First-principles data

With optB86b-vdW on r2SCAN geometries, we obtain for Ca diffusion by exchange with a vacancy in Mo3Al [Pm-3n] (on the Mo sublattice, in a pair with one Mo vacancy) (remark: the same calculation in r2SCAN missed its lab check; an upper bound) a diffusion activation energy at constant vacancy concentration of 2.60 eV. With r²SCAN, we obtain for Zr migration by the vacancy mechanism in MoC [P-6m2] (on Mo's site, paired with a vacancy of Mo) (remark: this method missed its lab check) a diffusion activation energy at constant vacancy concentration of 2.48 eV. Calculations on Sn migration by the vacancy mechanism in NbN [P-6m2] (on N's site, paired with a vacancy of N) with RPBE on r2SCAN geometries (remark: the same calculation in r2SCAN missed its lab check; an upper bound) yield a diffusion activation energy at constant vacancy concentration of 3.08 eV. Calculations on Ni diffusion by exchange with a vacancy in TiSi [Pnma] (on the Si site, paired with a V_Si, axes b < c < a) with optB86b-vdW on r2SCAN geometries (remark: the same calculation in r2SCAN missed its lab check; an upper bound) yield a diffusion activation energy at constant vacancy concentration of 2.57 eV. Calculations on Bi diffusion by exchange with a vacancy in IrSi [Pnma] (Si sublattice, paired with V_Si, lattice parameters b < a < c) with RPBE on r2SCAN geometries (remark: the same calculation in r2SCAN missed its lab check; an upper bound) yield a diffusion activation energy at constant vacancy concentration of 0.81 eV. Calculations on Mn diffusion by exchange with a vacancy in NbC [Fm-3m] (on the Nb sublattice, in a pair with one Nb vacancy) with RPBE on r2SCAN geometries (remark: the same calculation in r2SCAN missed its lab check; the ideal crystal is unstable in this method) yield a diffusion activation energy at constant vacancy concentration of 4.04 eV. With optB86b-vdW on r2SCAN geometries, we obtain for Zn diffusion by exchange with a vacancy in V2N [P-31m] (substituting for V, as a complex with a vacant V site) (remark: the same calculation in r2SCAN missed its lab check; a structure wasn't relaxed in its final electronic state) a diffusion activation energy at constant vacancy concentration of 2.44 eV. With r²SCAN, we obtain for Bi diffusion by exchange with a vacancy in TaN [P-62m] (on the Ta sublattice, in a pair with one Ta vacancy) (remark: this method missed its lab check; may not be converged with the cell's size) a diffusion activation energy at constant vacancy concentration of 4.87 eV. Calculations on Pt diffusion by exchange with a vacancy in RhSi [Pnma] (Rh sublattice, paired with V_Rh, lattice parameters b < a < c) with PBEsol on r2SCAN geometries (remark: the same calculation in r2SCAN missed its lab check) yield a diffusion activation energy at constant vacancy concentration of 2.84 eV.